Calculated properties

Within r²SCAN, the yttrium scandium iridium boride YScIr$_{6}$B (No. 216) is found to have a density of 16.17 g/cm³, a mean distance to the nearest neighbour of 2.269 Å, a lattice constant a of 8.108 Å, a mean distance from Sc to its 12 nearest neighbours of 2.868 Å and a mean distance from Y to its 12 nearest neighbours of 2.868 Å.

Within r2SCAN+D3(BJ), Ga$_{2}$SeS (No. 8) is found to have a density of 4.511 g/cm³, a mean distance to the nearest neighbour of 2.361 Å, a lattice constant a of 15.96 Å, a lattice constant b of 3.670 Å, a lattice constant c of 6.342 Å and a β of the conventional cell of 96.88 °.

Within HSE, Sr$_{4}$LiAg$_{3}$Te$_{4}$F$_{4}$ (No. 121) is found to have a density of 5.785 g/cm³, a mean distance to the nearest neighbour of 2.681 Å, a lattice constant a of 6.141 Å, a lattice constant c of 19.30 Å, a mean distance from Li to its 8 nearest neighbours of 2.945 Å and a mean distance from Ag to its 8 nearest neighbours of 2.972 Å.

the hafnium niobium boride Hf$_{5}$NbB$_{4}$ (No. 83) was studied in r²SCAN, where its density equals 12.01 g/cm³, its mean distance to the nearest neighbour equals 2.276 Å, its lattice constant a equals 6.421 Å, its lattice constant c equals 3.450 Å, its mean distance from Nb to its 6 nearest neighbours equals 2.738 Å and its mean distance from Hf to its 6 nearest neighbours equals 2.610 Å.

Within r²SCAN, NbW$_{2}$Cu$_{2}$Al$_{4}$ intermetallic (No. 12) is found to have a density of 8.796 g/cm³, a mean distance to the nearest neighbour of 2.517 Å, a lattice constant a of 9.283 Å, a lattice constant b of 4.290 Å, a lattice constant c of 7.862 Å and a β of the conventional cell of 123.0 °.

Within r²SCAN, MnPdPt3Zn3 (Pmmm) is found to have a density of 13.69 g/cm³, a mean distance to the nearest neighbour of 2.661 Å, a lattice constant a of 3.470 Å, a lattice constant b of 4.068 Å, a lattice constant c of 8.104 Å and a mean distance from Pd to its 12 nearest neighbours of 2.732 Å.

Sc$_{2}$Se$_{3}$ (scandium(III) selenide) (No. 167) was studied in HSE, where its density equals 4.473 g/cm³, its mean distance to the nearest neighbour equals 2.683 Å, its lattice constant a equals 6.752 Å, its lattice constant c equals 18.44 Å and its mean distance from Se to its 4 nearest neighbours equals 2.706 Å. In experiments on Sc2Se3 (Sc2S3 type, orthorhombic, Fddd), the density is 4.55 g/cm³ (298 K).

Within GGA-PBEsol, ZnSiO$_{3}$ (zinc metasilicate) (No. 62) is found to have a density of 5.647 g/cm³, a mean distance to the nearest neighbour of 1.836 Å, a lattice constant a of 4.919 Å, a lattice constant b of 7.010 Å, a lattice constant c of 4.825 Å and a mean distance from Si to its 6 nearest neighbours of 1.807 Å. Experiment gives ZnSiO3 (ilmenite, R-3) a density of 5.253 g/cm³ (X-ray density, powder X-ray diffraction).